Relaxed structures from a DFT study of the etch step (*Ge)2(*SiH)Ge• + HBr(g) → (*Ge)2(*SiH)GeBr + H(g) (the dangling bond taking Br from HBr) on Si0.5Ge0.5(100)-(2×1), with one H on each dimer atom

They can include metastable forms, forms that only their symmetry keeps from distorting, and reference structures, such as a clean host or a free molecule. Many lattices were held, and may come from another functional. Learned potentials proposed many of the starting structures, and made any amorphous part.

A slab (1 Br, 28 Ge, 24 H and 28 Si atoms, net moment 1 μB), relaxed in r2SCAN+rVV10 with the first 32 atoms held:
81
Lattice="11.0667 0 0 0 11.0667 0 0 0 27.5" pbc="T T F"
H 3.598 0.842 6.015
H 9.121 0.841 6.005
H 4.704 1.916 6.021
H 10.257 1.954 6.036
H 0.807 3.582 6.037
H 6.372 3.599 6.017
H 1.93 4.685 6.029
H 7.483 4.721 6.046
H 9.133 6.326 6.044
H 3.584 6.371 6
H 4.724 7.489 6.036
H 10.237 7.505 6.044
H 0.831 9.102 6.049
H 6.342 9.119 6.042
H 1.928 10.234 6.017
H 7.467 10.225 6.018
Ge 2.767 0 6.959
Ge 8.3 0 6.959
Si 0 2.767 6.959
Ge 5.533 2.767 6.959
Ge 2.767 5.533 6.959
Si 8.3 5.533 6.959
Si 0 8.3 6.959
Si 5.533 8.3 6.959
Si 1.383 1.383 8.343
Ge 6.917 1.383 8.343
Si 4.15 4.15 8.343
Ge 9.683 4.15 8.343
Si 1.383 6.917 8.343
Si 6.917 6.917 8.343
Ge 4.15 9.683 8.343
Ge 9.683 9.683 8.343
Si 2.722 2.808 9.672
Si 0.052 5.511 9.704
Ge 5.533 5.533 9.726
Ge 2.753 8.281 9.745
Si 8.255 8.302 9.686
Si 5.548 11.049 9.718
Ge 11.063 0.049 9.763
Ge 8.333 2.742 9.793
Ge 4.111 1.384 10.992
Ge 9.663 6.899 10.988
Si 1.363 4.12 11.133
Si 6.934 4.164 11.072
Si 1.397 9.707 11.06
Si 9.717 1.401 11.239
Ge 4.159 6.918 11.228
Ge 6.905 9.667 11.169
Ge 5.53 2.782 12.38
Si 8.27 5.546 12.37
Ge 11.052 8.327 12.361
Si 2.761 11.058 12.368
Si 0.039 2.76 12.591
Ge 2.719 5.484 12.614
Si 5.536 8.31 12.644
Ge 8.342 11.057 12.642
Si 1.45 1.281 13.843
Si 6.98 6.848 13.849
Si 4.081 9.773 13.837
Ge 6.831 1.428 13.948
Ge 9.634 4.232 13.865
Ge 1.28 6.979 13.922
Si 9.781 9.606 13.917
Ge 4.21 4.08 13.963
Si 4.99 0.445 15.119
Si 6.047 5.097 15.117
Si 10.521 6.057 15.141
Ge 8.793 7.786 15.127
Ge 2.272 8.859 15.12
Si 0.515 10.569 15.076
Ge 3.255 2.171 15.163
Ge 7.76 3.334 15.171
H 5.341 0.023 16.506
H 5.706 5.51 16.509
H 10.871 5.686 16.54
H 0.187 10.931 16.483
H 2.834 2.506 16.613
H 8.369 8.161 16.564
H 2.67 8.519 16.575
Br 10.346 2.65 17.48
H 0.406 2.076 18.142

A slab (1 Br, 28 Ge, 24 H and 28 Si atoms, net moment 1 μB), relaxed in r2SCAN+rVV10 with the first 32 atoms held:
81
Lattice="11.0667 0 0 0 11.0667 0 0 0 27.5" pbc="T T F"
H 3.598 0.842 6.015
H 9.121 0.841 6.005
H 4.704 1.916 6.021
H 10.257 1.954 6.036
H 0.807 3.582 6.037
H 6.372 3.599 6.016
H 1.93 4.685 6.029
H 7.483 4.721 6.046
H 9.133 6.326 6.044
H 3.584 6.371 6
H 4.724 7.489 6.036
H 10.237 7.505 6.044
H 0.831 9.102 6.049
H 6.342 9.119 6.042
H 1.928 10.234 6.016
H 7.467 10.225 6.018
Ge 2.767 0 6.959
Ge 8.3 0 6.959
Si 0 2.767 6.959
Ge 5.533 2.767 6.959
Ge 2.767 5.533 6.959
Si 8.3 5.533 6.959
Si 0 8.3 6.959
Si 5.533 8.3 6.959
Si 1.383 1.383 8.343
Ge 6.917 1.383 8.343
Si 4.15 4.15 8.343
Ge 9.683 4.15 8.343
Si 1.383 6.917 8.343
Si 6.917 6.917 8.343
Ge 4.15 9.683 8.343
Ge 9.683 9.683 8.343
Si 2.723 2.808 9.673
Si 0.053 5.512 9.706
Ge 5.531 5.536 9.726
Ge 2.752 8.281 9.747
Si 8.256 8.299 9.688
Si 5.549 11.047 9.719
Ge -0.001 0.045 9.765
Ge 8.334 2.74 9.792
Ge 4.112 1.383 10.991
Ge 9.665 6.9 10.992
Si 1.369 4.126 11.135
Si 6.934 4.165 11.066
Si 1.396 9.704 11.068
Si 9.718 1.399 11.237
Ge 4.158 6.921 11.232
Ge 6.903 9.661 11.172
Ge 5.531 2.781 12.372
Si 8.273 5.545 12.366
Ge 11.05 8.326 12.376
Si 2.766 11.056 12.371
Si 0.047 2.758 12.581
Ge 2.722 5.492 12.626
Ge 8.345 11.048 12.637
Si 5.532 8.309 12.655
Si 1.457 1.286 13.837
Ge 6.815 1.407 13.928
Ge 9.654 4.244 13.85
Si 6.985 6.842 13.854
Ge 1.28 6.985 13.946
Si 9.779 9.608 13.931
Si 4.075 9.775 13.854
Ge 4.217 4.077 13.963
Si 4.986 0.45 15.133
Ge 7.76 3.327 15.107
Si 6.049 5.096 15.127
Ge 8.794 7.78 15.14
Ge 2.254 8.88 15.145
Si 0.499 10.6 15.089
Ge 3.255 2.178 15.167
Si 10.522 6.048 15.162
H 5.355 0.035 16.516
H 5.746 5.471 16.537
H 0.155 11.014 16.479
H 2.831 2.531 16.608
H 10.86 5.637 16.553
H 8.349 8.149 16.571
H 2.651 8.548 16.602
Br 8.376 2.78 17.309
H 10.311 0.514 20.573

A slab (1 Br, 28 Ge, 24 H and 28 Si atoms, net moment 1 μB), relaxed in r2SCAN+rVV10 with the first 32 atoms held:
81
Lattice="11.0667 0 0 0 11.0667 0 0 0 27.5" pbc="T T F"
H 3.598 0.842 6.015
H 9.121 0.841 6.005
H 4.704 1.916 6.021
H 10.257 1.954 6.036
H 0.807 3.582 6.037
H 6.372 3.599 6.017
H 1.93 4.685 6.029
H 7.483 4.721 6.046
H 9.133 6.326 6.044
H 3.584 6.371 6
H 4.724 7.489 6.036
H 10.237 7.505 6.044
H 0.831 9.102 6.049
H 6.342 9.119 6.042
H 1.928 10.234 6.017
H 7.467 10.225 6.018
Ge 2.767 0 6.959
Ge 8.3 0 6.959
Si 0 2.767 6.959
Ge 5.533 2.767 6.959
Ge 2.767 5.533 6.959
Si 8.3 5.533 6.959
Si 0 8.3 6.959
Si 5.533 8.3 6.959
Si 1.383 1.383 8.343
Ge 6.917 1.383 8.343
Si 4.15 4.15 8.343
Ge 9.683 4.15 8.343
Si 1.383 6.917 8.343
Si 6.917 6.917 8.343
Ge 4.15 9.683 8.343
Ge 9.683 9.683 8.343
Si 2.725 2.808 9.674
Si 0.053 5.511 9.705
Ge 5.531 5.535 9.726
Ge 2.753 8.281 9.747
Si 8.256 8.3 9.688
Si 5.55 11.047 9.719
Ge 11.065 0.046 9.763
Ge 8.333 2.74 9.792
Ge 4.112 1.38 10.993
Ge 9.667 6.901 10.991
Si 1.367 4.124 11.134
Si 6.935 4.165 11.067
Si 1.396 9.705 11.064
Si 9.718 1.398 11.236
Ge 4.159 6.92 11.231
Ge 6.904 9.663 11.172
Ge 5.527 2.79 12.378
Si 8.266 5.551 12.365
Ge 11.051 8.328 12.372
Si 2.761 11.056 12.371
Si 0.045 2.757 12.582
Ge 2.72 5.49 12.621
Ge 8.348 11.049 12.64
Si 5.533 8.31 12.653
Si 1.452 1.283 13.84
Ge 9.644 4.238 13.846
Si 4.073 9.772 13.847
Ge 6.823 1.412 13.936
Si 6.984 6.849 13.856
Ge 1.28 6.983 13.937
Si 9.783 9.606 13.93
Ge 4.208 4.079 13.969
Si 4.984 0.448 15.124
Ge 7.758 3.332 15.12
Si 6.048 5.096 15.119
Ge 8.798 7.781 15.14
Ge 2.258 8.872 15.137
Si 0.504 10.591 15.094
Ge 3.249 2.174 15.171
Si 10.522 6.045 15.151
H 5.355 0.031 16.507
H 5.727 5.491 16.52
H 10.863 5.638 16.541
H 0.166 10.992 16.487
H 2.821 2.515 16.614
H 8.366 8.15 16.575
H 2.666 8.529 16.587
H 8.879 2.876 16.849
Br 9.903 2.56 17.894

A slab (1 Br, 28 Ge, 24 H and 28 Si atoms, net moment 1 μB), relaxed in r2SCAN+rVV10 with the first 32 atoms held:
81
Lattice="11.0667 0 0 0 11.0667 0 0 0 27.5" pbc="T T F"
H 3.598 0.842 6.015
H 9.121 0.841 6.005
H 4.704 1.916 6.021
H 10.257 1.954 6.036
H 0.807 3.582 6.037
H 6.372 3.599 6.017
H 1.93 4.685 6.029
H 7.483 4.721 6.046
H 9.133 6.326 6.044
H 3.584 6.371 6
H 4.724 7.489 6.036
H 10.237 7.505 6.044
H 0.831 9.102 6.049
H 6.342 9.119 6.042
H 1.928 10.234 6.017
H 7.467 10.225 6.018
Ge 2.767 0 6.959
Ge 8.3 0 6.959
Si 0 2.767 6.959
Ge 5.533 2.767 6.959
Ge 2.767 5.533 6.959
Si 8.3 5.533 6.959
Si 0 8.3 6.959
Si 5.533 8.3 6.959
Si 1.383 1.383 8.343
Ge 6.917 1.383 8.343
Si 4.15 4.15 8.343
Ge 9.683 4.15 8.343
Si 1.383 6.917 8.343
Si 6.917 6.917 8.343
Ge 4.15 9.683 8.343
Ge 9.683 9.683 8.343
Si 2.723 2.809 9.672
Si 0.053 5.511 9.705
Ge 5.531 5.535 9.726
Ge 2.753 8.28 9.746
Si 8.255 8.3 9.688
Si 5.55 11.048 9.718
Ge 11.065 0.046 9.764
Ge 8.333 2.74 9.793
Ge 4.111 1.381 10.99
Ge 9.667 6.902 10.992
Si 1.367 4.124 11.134
Si 6.934 4.165 11.068
Si 1.396 9.704 11.065
Si 9.717 1.398 11.237
Ge 4.159 6.92 11.232
Ge 6.905 9.663 11.173
Ge 5.525 2.789 12.376
Si 8.266 5.551 12.366
Ge 11.051 8.328 12.374
Si 2.763 11.056 12.368
Si 0.045 2.757 12.582
Ge 2.719 5.491 12.623
Ge 8.347 11.05 12.642
Si 5.533 8.311 12.653
Si 1.454 1.282 13.837
Ge 9.645 4.238 13.846
Si 4.075 9.775 13.848
Ge 6.821 1.415 13.932
Si 6.984 6.85 13.856
Ge 1.281 6.985 13.94
Si 9.784 9.609 13.932
Ge 4.21 4.081 13.969
Si 4.986 0.45 15.126
Ge 7.763 3.329 15.117
Si 6.053 5.093 15.12
Ge 8.797 7.784 15.14
Ge 2.26 8.876 15.139
Si 0.505 10.595 15.096
Ge 3.25 2.175 15.169
Si 10.52 6.047 15.151
H 5.356 0.032 16.508
H 5.731 5.489 16.52
H 10.859 5.63 16.541
H 0.167 11.004 16.487
H 2.815 2.515 16.61
H 8.365 8.157 16.574
H 2.67 8.529 16.588
H 8.583 2.64 16.924
Br 9.283 2.045 18.107

A slab (1 Br, 28 Ge, 24 H and 28 Si atoms, net moment 1 μB), relaxed in r2SCAN+rVV10 with the first 32 atoms held:
81
Lattice="11.0667 0 0 0 11.0667 0 0 0 27.5" pbc="T T F"
H 3.598 0.842 6.015
H 9.121 0.841 6.005
H 4.704 1.916 6.021
H 10.257 1.954 6.036
H 0.807 3.582 6.037
H 6.372 3.599 6.017
H 1.93 4.685 6.029
H 7.483 4.721 6.046
H 9.133 6.326 6.044
H 3.584 6.371 6
H 4.724 7.489 6.036
H 10.237 7.505 6.044
H 0.831 9.102 6.049
H 6.342 9.119 6.042
H 1.928 10.234 6.017
H 7.467 10.225 6.018
Ge 2.767 0 6.959
Ge 8.3 0 6.959
Si 0 2.767 6.959
Ge 5.533 2.767 6.959
Ge 2.767 5.533 6.959
Si 8.3 5.533 6.959
Si 0 8.3 6.959
Si 5.533 8.3 6.959
Si 1.383 1.383 8.343
Ge 6.917 1.383 8.343
Si 4.15 4.15 8.343
Ge 9.683 4.15 8.343
Si 1.383 6.917 8.343
Si 6.917 6.917 8.343
Ge 4.15 9.683 8.343
Ge 9.683 9.683 8.343
Si 2.723 2.808 9.672
Si 0.052 5.512 9.706
Ge 5.533 5.534 9.726
Ge 2.753 8.28 9.746
Si 8.257 8.299 9.689
Si 5.551 11.047 9.718
Ge 11.064 0.046 9.764
Ge 8.333 2.74 9.793
Ge 4.114 1.383 10.988
Ge 9.666 6.9 10.996
Si 1.365 4.123 11.133
Si 6.935 4.165 11.07
Si 1.393 9.702 11.063
Si 9.715 1.397 11.238
Ge 4.162 6.921 11.23
Ge 6.909 9.667 11.173
Ge 5.53 2.785 12.377
Si 8.268 5.547 12.373
Ge 11.047 8.332 12.378
Si 2.764 11.055 12.359
Si 0.041 2.758 12.582
Ge 2.721 5.489 12.616
Si 5.539 8.311 12.648
Ge 8.344 11.056 12.651
Si 1.458 1.284 13.826
Si 4.082 9.777 13.834
Ge 6.826 1.429 13.945
Ge 9.636 4.227 13.86
Si 6.984 6.851 13.857
Ge 1.284 6.982 13.934
Si 9.784 9.615 13.942
Ge 4.213 4.083 13.962
Si 4.983 0.449 15.117
Si 6.051 5.096 15.119
Si 10.524 6.043 15.145
Ge 8.8 7.782 15.141
Ge 2.276 8.868 15.124
Si 0.526 10.588 15.084
Ge 3.253 2.176 15.156
Ge 7.764 3.332 15.169
H 5.32 0.023 16.504
H 5.709 5.505 16.512
H 10.862 5.635 16.54
H 0.227 10.993 16.486
H 2.821 2.513 16.601
H 8.372 8.145 16.582
H 2.682 8.531 16.577
Br 8.411 0.717 17.45
H 8.82 10.66 18.23

A slab (1 Br, 28 Ge, 24 H and 28 Si atoms, net moment 1 μB), relaxed in r2SCAN+rVV10 with the first 32 atoms held:
81
Lattice="11.0667 0 0 0 11.0667 0 0 0 27.5" pbc="T T F"
H 3.598 0.842 6.015
H 9.121 0.841 6.005
H 4.704 1.916 6.021
H 10.257 1.954 6.036
H 0.807 3.582 6.037
H 6.372 3.599 6.017
H 1.93 4.685 6.029
H 7.483 4.721 6.046
H 9.133 6.326 6.044
H 3.584 6.371 6
H 4.724 7.489 6.036
H 10.237 7.505 6.044
H 0.831 9.102 6.049
H 6.342 9.119 6.042
H 1.928 10.234 6.017
H 7.467 10.225 6.018
Ge 2.767 0 6.959
Ge 8.3 0 6.959
Si 0 2.767 6.959
Ge 5.533 2.767 6.959
Ge 2.767 5.533 6.959
Si 8.3 5.533 6.959
Si 0 8.3 6.959
Si 5.533 8.3 6.959
Si 1.383 1.383 8.343
Ge 6.917 1.383 8.343
Si 4.15 4.15 8.343
Ge 9.683 4.15 8.343
Si 1.383 6.917 8.343
Si 6.917 6.917 8.343
Ge 4.15 9.683 8.343
Ge 9.683 9.683 8.343
Si 2.723 2.808 9.672
Si 0.052 5.512 9.706
Ge 5.533 5.534 9.726
Ge 2.753 8.28 9.746
Si 8.257 8.299 9.689
Si 5.551 11.048 9.718
Ge 11.063 0.046 9.763
Ge 8.333 2.741 9.793
Ge 4.116 1.384 10.988
Ge 9.665 6.899 10.996
Si 1.365 4.123 11.133
Si 6.935 4.164 11.072
Si 1.393 9.702 11.062
Si 9.714 1.397 11.239
Ge 4.161 6.92 11.23
Ge 6.909 9.666 11.173
Ge 5.531 2.785 12.381
Si 8.268 5.545 12.375
Ge 11.046 8.331 12.376
Si 2.765 11.055 12.357
Si 0.04 2.758 12.582
Ge 2.72 5.489 12.617
Si 5.539 8.311 12.647
Ge 8.343 11.056 12.652
Si 1.458 1.283 13.824
Si 4.081 9.776 13.833
Ge 6.826 1.428 13.949
Ge 9.636 4.226 13.864
Si 6.983 6.85 13.856
Ge 1.283 6.982 13.933
Si 9.783 9.615 13.941
Ge 4.212 4.083 13.964
Si 4.981 0.449 15.117
Si 6.049 5.097 15.121
Si 10.524 6.045 15.146
Ge 8.799 7.783 15.139
Ge 2.275 8.868 15.123
Si 0.526 10.588 15.082
Ge 3.25 2.175 15.156
Ge 7.762 3.331 15.172
H 5.313 0.022 16.505
H 5.706 5.513 16.512
H 10.864 5.645 16.542
H 0.227 10.995 16.484
H 2.815 2.51 16.601
H 8.37 8.144 16.581
H 2.682 8.532 16.576
Br 8.389 0.58 17.47
H 8.727 10.449 18.168
